Computed values

LiYGa<sub>4</sub> (P-6m2, #187) | DFT (r2SCAN) | Y 4d contribution to N(E<sub>F</sub>) in states per eV per Y atom: 0.12 | Ga 4s contribution to N(E<sub>F</sub>) in states per eV per Ga atom: 0.015 | Ga 4p contribution to N(E<sub>F</sub>) in states per eV per Ga atom: 0.049
rutile CoF<sub>2</sub> | r2SCAN+U | band gap pressure coefficient: -19.7 meV/GPa | calculated dE_g/d ln V: 2.25 eV | calculated hydrostatic deformation potential of the lowest direct gap (dE/d ln V): 1.76 eV | slope of ln(magnetic moment) vs. ln(volume): 0.06 | bulk modulus (K): 114 GPa [lab value: bulk modulus 102 GPa]